DFT results

Calculations on CsNaZrF6 in P312 with DFT (PBEsol) yield a hole mass (harmonic mean over directions) of 2.675 m_e, a shear modulus (Hill average) of 7.95 GPa, a Young's modulus (Hill average) of 20.96 GPa, a Poisson's ratio (Hill average) of 0.318 and a longitudinal speed of sound in a polycrystal of 3.049 km/s.

Calculations on Mg2Zn2HfSnO8 in C2/m with DFT (r2SCAN) (remark: doubtful) yield a hole mass (harmonic mean over directions) of 1.157 m_e.

With DFT (PBEsol), we obtain for InAl3PSb3 in R3m a hole mass (harmonic mean over directions) of 0.183 m_e, a shear modulus (Hill average) of 29.06 GPa, a Young's modulus (Hill average) of 74.47 GPa, an elastic constant C11 of 101.1 GPa, an elastic constant C12 of 37.09 GPa and an elastic constant C13 of 32.48 GPa.

Calculations on TiMnRhGe in F-43m with SCAN yield a hole mass (harmonic mean over directions) of 0.382 m_e.

Calculations on RbCaSbI6 in P312 with DFT (PBEsol) (remark: doubtful) yield a hole mass (harmonic mean over directions) of 4.715 m_e.

Calculations on SnCdSeTe in P63mc with MS1 yield a hole mass (harmonic mean over directions) of 0.302 m_e.

Calculations on ordered In0.75Al0.25Sb0.25As0.75 in R3m with DFT (r2SCAN) (remark: doubtful: the gap is so narrow that the bands may be inverted) yield a hole mass (harmonic mean over directions) of 0.067 m_e.

Calculations on Cs2AgRhCl6 in Fm-3m with DFT (r2SCAN) yield a hole mass (harmonic mean over directions) of 3.200 m_e.

Calculations on NaCdPSe4 in I-4 with mBJ yield a hole mass (harmonic mean over directions) of 1.786 m_e.

Calculations on RbCdBiBr3Cl3 in P1 with DFT (r2SCAN) (remark: doubtful) yield a hole mass (harmonic mean over directions) of 3.743 m_e.

With r²SCAN+SOC, we obtain for Tl2PdClBr3 in Amm2 a hole mass (harmonic mean over directions) of 0.541 m_e.

With DFT (PBEsol), we obtain for In2PbCl6 in R3 a hole mass (harmonic mean over directions) of 2.325 m_e, a shear modulus (Hill average) of 4.02 GPa, a Young's modulus (Hill average) of 10.53 GPa, an elastic constant C11 of 12.46 GPa and an elastic constant C12 of 7.02 GPa.

Calculations on K2CaSnS4 in P2/m with DFT (PBEsol) yield a hole mass (harmonic mean over directions) of 0.554 m_e, a shear modulus (Hill average) of 25.08 GPa, a Young's modulus (Hill average) of 62.58 GPa, a Poisson's ratio (Hill average) of 0.248 and a longitudinal speed of sound in a polycrystal of 4.928 km/s.

Calculations on ordered Cs0.5Rb0.5MgCl3 in Fm-3m with DFT (LDA) (remark: doubtful) yield a hole mass (harmonic mean over directions) of 1.136 m_e.

With DFT (PBEsol), we obtain for LiTiPdGa in F-43m a hole mass (harmonic mean over directions) of 1.040 m_e, a shear modulus (Hill average) of 69.16 GPa, a Young's modulus (Hill average) of 176.4 GPa, an elastic constant C11 of 174.6 GPa and an elastic constant C12 of 108.8 GPa.

With DFT (r2SCAN), we obtain for RbKTl2BrCl3 in Pm (remark: doubtful) a hole mass (harmonic mean over directions) of 1.871 m_e.

With DFT (PBEsol), we obtain for CdMg5S4Te2 in P3m1 a hole mass (harmonic mean over directions) of 0.474 m_e, a shear modulus (Hill average) of 13.96 GPa, a Young's modulus (Hill average) of 38.19 GPa, an elastic constant C11 of 70.44 GPa and an elastic constant C12 of 39.71 GPa.

With r²SCAN+D3(BJ), we obtain for BaSrMgMoO6 in F-43m (remark: doubtful) a hole mass (harmonic mean over directions) of 1.485 m_e.

With HLE17, we obtain for CrAlS3 in Cmc21 a hole mass (harmonic mean over directions) of 1.119 m_e and a largest spin moment on one atom of 3.371 μB.

Calculations on Cs4Au2PBi in Amm2 with optB88-vdW yield a hole mass (harmonic mean over directions) of 1.083 m_e.

With hybrid DFT (HSE06), we obtain for LaAg4In in F-43m (remark: doubtful: the gap is so narrow that the bands may be inverted) a hole mass (harmonic mean over directions) of 0.178 m_e.

Calculations on Sc2Br4ICl in Cm with DFT (LDA) yield a hole mass (harmonic mean over directions) of 0.933 m_e and a highest zone-centre vibration of the computed cell of 320.8 cm⁻¹.

With DFT (PBEsol), we obtain for K3BiF6 in R3 (remark: doubtful) a hole mass (harmonic mean over directions) of 5.640 m_e.

With DFT (PBEsol), we obtain for Li2AcBSe2S2 in Fmm2 a hole mass (harmonic mean over directions) of 0.673 m_e, a shear modulus (Hill average) of 30.87 GPa, a Young's modulus (Hill average) of 79.03 GPa, a highest zone-centre vibration of the computed cell of 647.7 cm⁻¹, an energy of mixing from Li2AcBS4 and Li2AcBSe4 in the I-42m structure of 0.430 meV/atom and a Poisson's ratio (Hill average) of 0.280.

With DFT (PBEsol), we obtain for InSbO3 in R3m a hole mass (harmonic mean over directions) of 1.894 m_e, a shear modulus (Hill average) of 24.58 GPa, a Young's modulus (Hill average) of 66.81 GPa, an elastic constant C11 of 157.8 GPa and an elastic constant C12 of 100.2 GPa.

Calculations on Na3AgF3Br in Pm-3m with DFT (r2SCAN) (remark: doubtful) yield a hole mass (harmonic mean over directions) of 1.545 m_e.

With LMBJ, we obtain for SrPtAs2O8 in C2/m (remark: doubtful) a hole mass (harmonic mean over directions) of 3.055 m_e.

Calculations on SbAsV2O8 in P2 with DFT (r2SCAN) yield a hole mass (harmonic mean over directions) of 1.455 m_e.

Calculations on SiTiN2O in I4mm with TASK yield a hole mass (harmonic mean over directions) of 0.688 m_e.

With r²SCAN+rVV10, we obtain for CaBi2O4 in R-3m a hole mass (harmonic mean over directions) of 2.410 m_e.

With rMGGAC, we obtain for CaMgAsH in P4/nmm a hole mass (harmonic mean over directions) of 0.738 m_e.

Calculations on ordered Mg0.4Cd0.6S0.6Se0.4 in R3m with DFT (r2SCAN) yield a hole mass (harmonic mean over directions) of 0.439 m_e.